{"compound": "AgLi₇O₄", "space_group": "No. 166", "method": "MACE-MPA-0 (machine-learned potential)", "heat of formation [eV per atom]": -1.45}
{"compound": "GaAlN₂", "space_group": "No. 156", "system": "+2% uniaxial strain along [11-20], other dimensions held", "method": "PBEsol", "total (electronic + ionic) dielectric constant": 9.7}